Simulation summary

rev-vdW-DF2 run on β-Si3N4(0001) with surface densities of 6.0 nm⁻² for NH2 and 6.0 nm⁻² for NH, band of the C-O stretch of CO bonded to Mo (the lower in wavenumber of 2 such; 4 modes per cell) at the reacting site after the step Mo(CO)6 → Mo(CO)5* + CO, A_cell = 1.5 nm² (remark: such values missed their lab check in r2SCAN+rVV10; the product may have lower forms) finished: intensity-weighted band centre (harmonic) = 1958 cm⁻¹
DFT (PBEsol) run on fully H-covered Ge(111) surface (one terminal H per first-layer Ge), band of the bend of GeH bonded to three Ge (18 modes per cell), A_cell = 1.2 nm² finished: intensity-weighted band centre (harmonic) = 540 cm⁻¹
rev-vdW-DF2 run on Si(100)-(2×1), with one H on each dimer atom, band of the antisymmetric C-H stretch of CH3 bonded to Si (6 modes per cell) at the reacting site after the step Si-H* + SiMe3Cl → Si-SiMe3* + HCl, 1.2 nm² cell (remark: the product may have lower forms) finished: intensity-weighted band centre (harmonic) = 3008 cm⁻¹
DFT (PBEsol) run on amorphous SiO2 slab bearing 4.1 OH per square nanometer of surface, band of the rock of CH2 bonded to C and Si (mixed with the rock of CH2 bonded to two C; the lower in wavenumber of 2 such; one mode per cell) at the reacting site after the step O-H* + Si(nPr)(OMe)3 → O-Si(nPr)(OMe)2* + MeOH, A_cell = 1.5 nm² (remark: such values missed their lab check in r2SCAN+rVV10; one small patch, and a learned potential made the glass; the product may have lower forms; less sure, as it couples to atoms that were held) finished: harmonic wavenumber = 655 cm⁻¹
RPBE at r2SCAN's lattice run on monoclinic HfO2 (space group P21/c), interstitial N, charge +3, C1 symmetry, local vibrational mode: the highest of 3, mainly a stretch of O-N (remark: its lab check passed, but had no case like this) finished: harmonic wavenumber = 1222 cm⁻¹
HSE06 at r2SCAN's lattice run on 4H-SiC (space group P63mc), interstitial C next to interstitial C, 4H polytype, charge 0, Cs symmetry, local vibrational mode: the 2nd highest of 7, shared by the defect's C and C finished: harmonic wavenumber = 1398 cm⁻¹
DFT (PBEsol) run on hydroxylated α-Al2O3(0001) surface with 15.3 bridging OH groups per nm², band of the O-H stretch of hydrogen-bonded OH bonded to two Al (the lower in wavenumber of 2 such; one mode per cell) at the reacting site after the step O-H* + O-MoF5* → (O)2MoF4* + HF (earlier: MoF6 binds at O-H and loses F as HF), A_cell = 1.4 nm² (remark: such values missed their lab check in r2SCAN+rVV10; the product may have lower forms) finished: harmonic wavenumber = 3354 cm⁻¹
DFT (PBEsol) run on 2H-WSe2, pair made of selenium-site phosphorus and interstitial hydrogen (P_Se–H_i), 2H polytype, at the measured lattice, charge 0, C3v symmetry, local vibrational mode: the highest of 4, mainly a stretch of P-H finished: harmonic wavenumber = 2302 cm⁻¹